Computed values

SnIn2Rh2 [P-3m1], +3% equibiaxial strain in (0001) by optB86b-vdW => V/N 20.0 Å^3/atom
SnSr2O3F2 [P4/nmm] by PBEsol => Debye temperature derived from elastic moduli 311.2 K